Q: What does r2SCAN+rVV10 on rev-vdW-DF2 geometries give for an ordered monolayer of the thiol C11H24S (R-SH → RS* + ½ H2, R = undecyl) on clean copper (111) surface (areal density 4.55 nm⁻², 1-molecule supercell) (remark: not checked against measurements)?
A: The surface work function prior to functionalisation is 4.96 eV.